Calculated properties

* Y₂SnCl₈ (C2/m): r2SCAN+SOC spin splitting of the valence band 0.00 meV, valence-band linear Rashba/Dresselhaus spin-splitting coefficient 0.00 eV Å, spin splitting of the conduction band 0.00 meV, CB spin-splitting coefficient α 0.00 eV Å
* BaCu₂HfS₄ (I222): r2SCAN+SOC spin splitting of the valence band 0.00 meV, valence-band linear Rashba/Dresselhaus spin-splitting coefficient 0.09 eV Å, spin splitting of the conduction band 80 meV
* Zr2N2Se (P63/mmc): r2SCAN+SOC spin splitting of the valence band 0.00 meV, valence-band linear Rashba/Dresselhaus spin-splitting coefficient 0.00 eV Å, spin splitting of the conduction band 0.00 meV, CB spin-splitting coefficient α 0.00 eV Å
* GeSe (I4/m): r2SCAN+SOC spin splitting of the valence band 0.00 meV, valence-band linear Rashba/Dresselhaus spin-splitting coefficient 0.00 eV Å, spin splitting of the conduction band 0.00 meV, CB spin-splitting coefficient α 0.00 eV Å
* RbAg₃S₂ (C2/m): r2SCAN+SOC spin splitting of the valence band 0.00 meV, valence-band linear Rashba/Dresselhaus spin-splitting coefficient 0.00 eV Å, spin splitting of the conduction band 0.00 meV, CB spin-splitting coefficient α 0.00 eV Å
* C₇H₁₂O₄ (P1̄): r2SCAN+SOC spin splitting of the valence band 0.00 meV, valence-band linear Rashba/Dresselhaus spin-splitting coefficient 0.00 eV Å, spin splitting of the conduction band 0.00 meV, CB spin-splitting coefficient α 0.00 eV Å
* Rb2LiCl3 (Cmcm): r2SCAN+SOC spin splitting of the valence band 0.00 meV, valence-band linear Rashba/Dresselhaus spin-splitting coefficient 0.00 eV Å, spin splitting of the conduction band 0.00 meV, CB spin-splitting coefficient α 0.00 eV Å
* Ca2ScNbO6 (C2/m): r2SCAN+SOC spin splitting of the valence band 0.00 meV, valence-band linear Rashba/Dresselhaus spin-splitting coefficient 0.00 eV Å, spin splitting of the conduction band 0.00 meV, CB spin-splitting coefficient α 0.00 eV Å
* FrNa₂P (Pmmn): r2SCAN+SOC spin splitting of the valence band 0.00 meV, valence-band linear Rashba/Dresselhaus spin-splitting coefficient 0.00 eV Å, spin splitting of the conduction band 0.00 meV, CB spin-splitting coefficient α 0.00 eV Å
* CsRbNaBP₂ (C2/m): r2SCAN+SOC spin splitting of the valence band 0.00 meV, valence-band linear Rashba/Dresselhaus spin-splitting coefficient 0.00 eV Å, spin splitting of the conduction band 0.00 meV, CB spin-splitting coefficient α 0.00 eV Å
* Cs₈ZrMo₆O₂₄ (C2/m): r2SCAN+SOC spin splitting of the valence band 0.00 meV, valence-band linear Rashba/Dresselhaus spin-splitting coefficient 0.00 eV Å, spin splitting of the conduction band 0.00 meV, CB spin-splitting coefficient α 0.00 eV Å
* Ra₂ScNbO₆ (Fm3̄m): r2SCAN+SOC spin splitting of the valence band 0.00 meV, valence-band linear Rashba/Dresselhaus spin-splitting coefficient 0.00 eV Å, spin splitting of the conduction band 0.00 meV, CB spin-splitting coefficient α 0.00 eV Å
* LiMg₄Ru₂H₁₃ (P6₃/mmc): r2SCAN+SOC spin splitting of the valence band 0.00 meV, valence-band linear Rashba/Dresselhaus spin-splitting coefficient 0.00 eV Å, spin splitting of the conduction band 0.00 meV, CB spin-splitting coefficient α 0.00 eV Å
* KSb₂O₄H₂Te₂ (R3̄): r2SCAN+SOC spin splitting of the valence band 0.00 meV, valence-band linear Rashba/Dresselhaus spin-splitting coefficient 0.00 eV Å, spin splitting of the conduction band 0.00 meV, CB spin-splitting coefficient α 0.00 eV Å
* Sr₂InSbS₅ (Cmc2₁): r2SCAN+SOC spin splitting of the valence band 2 meV, spin splitting of the conduction band 6 meV
* C₁₀H₆Br₂ (Pnma): r2SCAN+SOC spin splitting of the valence band 0.00 meV, valence-band linear Rashba/Dresselhaus spin-splitting coefficient 0.00 eV Å, spin splitting of the conduction band 0.00 meV, CB spin-splitting coefficient α 0.00 eV Å
* Mg₂SiO₄ (Cmc2₁): r2SCAN+SOC spin splitting of the valence band 0.00 meV, spin splitting of the conduction band 0.00 meV
* C₇H₇N₃O₆ (P1̄): r2SCAN+SOC spin splitting of the valence band 0.00 meV, valence-band linear Rashba/Dresselhaus spin-splitting coefficient 0.00 eV Å, spin splitting of the conduction band 0.00 meV, CB spin-splitting coefficient α 0.00 eV Å
* NaLi₄TaO₅ (C2/m): r2SCAN+SOC spin splitting of the valence band 0.00 meV, valence-band linear Rashba/Dresselhaus spin-splitting coefficient 0.00 eV Å, CB split-off energy 0.23 eV, spin splitting of the conduction band 0.00 meV, CB spin-splitting coefficient α 0.00 eV Å
* C5H5F3N2O3 (P21/c): r2SCAN+SOC spin splitting of the valence band 0.00 meV, valence-band linear Rashba/Dresselhaus spin-splitting coefficient 0.00 eV Å, spin splitting of the conduction band 0.00 meV, CB spin-splitting coefficient α 0.00 eV Å
* C14H17NO (P-1): r2SCAN+SOC spin splitting of the valence band 0.00 meV, valence-band linear Rashba/Dresselhaus spin-splitting coefficient 0.00 eV Å, spin splitting of the conduction band 0.00 meV, CB spin-splitting coefficient α 0.00 eV Å
* La₇CoCl₁₂ (R3̄): r2SCAN+SOC spin splitting of the valence band 0.00 meV, valence-band linear Rashba/Dresselhaus spin-splitting coefficient 0.00 eV Å, spin splitting of the conduction band 0.00 meV, CB spin-splitting coefficient α 0.00 eV Å
* C₁₂H₁₄CaN₂O₈ (C2/m): r2SCAN+SOC spin splitting of the valence band 0.00 meV, valence-band linear Rashba/Dresselhaus spin-splitting coefficient 0.00 eV Å, spin splitting of the conduction band 0.00 meV, CB spin-splitting coefficient α 0.00 eV Å
* Mg(HF)₂(AsF₆)₂ (P1̄): r2SCAN+SOC spin splitting of the valence band 0.00 meV, valence-band linear Rashba/Dresselhaus spin-splitting coefficient 0.00 eV Å, spin splitting of the conduction band 0.00 meV, CB spin-splitting coefficient α 0.00 eV Å